Simulation summary

When Si3Ge (P-4m2) containing 1.5×10²¹ As atoms/cm³ in place of 4.17% of the Si atoms (ordered alloy, periodic array of neutral dopants, site beside 2 Si and 2 Ge, at the undoped r2SCAN lattice, site symmetry mm2, no spin-orbit coupling) is calculated with HSE06 on r²SCAN geometries (remark: this method missed its lab check; another form is close in energy, and other methods may prefer it), the calculated host band gap change from the same number of free electrons alone (jellium countercharge, no dopant atoms) is -0.058 eV.